First-principles data

tetragonal La2Ni2In (P4/mbm, no. 127), (201) slab
functional: RPBE
adsorption energy of atomic nitrogen at the GGA-RPBE level: -0.57 eV

orthorhombic BaLaNi2N2 (Pmn21, no. 31)
functional: r2SCAN
magnetic moment per atom: 0.0 μB/atom